TiMnRhGe in #216, under biaxial strain of +1.6% in the (001) plane by HSE06 (remark: without LO-TO splitting) => highest phonon wavenumber at q = 0 (without LO–TO splitting) 287 cm^-1
LiAgTa2S6 in #146 by HSE06 => calculated E_g (direct) 1.710 eV
K2CdGeS4 in #82 by rev-vdW-DF2 => hole conductivity effective mass (directional harmonic mean) 0.854 mₑ
LaAlSn in #187 by PET-OMat-S (machine-learned potential) => mean atomic volume 27 A^3/atom
Y2W2S9 in #2 by PBEsol => formation enthalpy -1.0 eV per atom
YCuSnS3 in P21/m by r2SCAN => hole conductivity effective mass (directional harmonic mean) 0.801 mₑ
stannic chloride (SnCl4) in #15, pressure: 3 GPa by PET-MAD-S 1.6+D3(BJ) (machine-learned potential) => min. optical phonon freq. at Γ (imag. as negative) 50.94 cm^-1
Rb2HfBr4I2 in #12, [010] axis strained uniaxially by -1.2% by PET-OMat-S (machine-learned potential) => mean atomic volume 41 A^3/atom